Calculated properties

wurtzite ZnO (P63mc), N on O's site next to interstitial Zn, charge +2, spin 1/2, about C1 symmetry, nucleus: Zn with 3 O at 1.95 to 1.97 Å and 1 N at 2.09 Å, 2.09 Å from the atom with the most spin
functional: HSE
remark: the isotropic part lacks core polarization
principal ⁶⁷Zn hyperfine value (smallest in size): 0.32 MHz
principal ⁶⁷Zn hyperfine value (middle in size): -16.8 MHz
principal ⁶⁷Zn hyperfine value (largest in size): -19.6 MHz

InGaZnO₄ (indium gallium zinc oxide) (#10), N on the O site paired with Sn on the Ga site, Ga and Zn ordered in rows, charge +1, spin 1/2, on the O site with 2 Ga and 2 Zn at a mean 2.03 Å, about C1 symmetry, nucleus: Zn with 3 O at 1.95 to 1.99 Å and 1 N at 1.98 Å, 1.98 Å from the atom with the most spin
functional: HSE
remark: the isotropic part lacks core polarization
principal ⁶⁷Zn hyperfine value (smallest in size): -17.5 MHz
principal ⁶⁷Zn hyperfine value (middle in size): -18.6 MHz
principal ⁶⁷Zn hyperfine value (largest in size): -22.2 MHz